DFT results

Within optB86b-vdW, Ge2Te3 (R-3m) is found to have an enthalpy of formation of -0.04 eV per atom.
Ag₂Cs₂Se₄Zr (P4₂/mcm) was studied in r2SCAN+rVV10, where its enthalpy of formation equals -1.17 eV per atom.
Within GGA-PBEsol, Nb₅RhTa₆ (Immm) is found to have an enthalpy of formation of -0.12 eV per atom.
Within r²SCAN, strontium hafnate (SrHfO₃) (Pnma) is found to have an enthalpy of formation of -3.65 eV per atom. Experimentally, SrHfO3 (Pnma) has a formation enthalpy of -426.26 kcal/mol, or -3.6969 eV/atom (298 K).
Within HSE06+D3, phosphorus (P) (C2/m) is found to have an enthalpy of formation of 0.26 eV per atom. Measurements on P (red) find a formation enthalpy of -18.4 kJ/mol (298 K, relative to white P).
Within r²SCAN, MgPd₂Sn₂ (P3̄m1) is found to have an enthalpy of formation of -0.54 eV per atom.
Within r²SCAN, HfOTi₂ (Cmmm) is found to have an enthalpy of formation of -1.55 eV per atom.
Within r²SCAN, S₄SiTh₅ (Immm) is found to have an enthalpy of formation of -1.80 eV per atom.
Sr5Bi3O12 (P-1) was studied in r²SCAN, where its enthalpy of formation equals -2.15 eV per atom.
Within r2SCAN+rVV10, AgCd₂InSe₄ (Cm) is found to have an enthalpy of formation of -0.59 eV per atom.
Within r²SCAN, CuSi₂Y (C2/m) is found to have an enthalpy of formation of -0.61 eV per atom.
Within r²SCAN, Fe5Ge2 (C2/m) is found to have an enthalpy of formation of -0.01 eV per atom.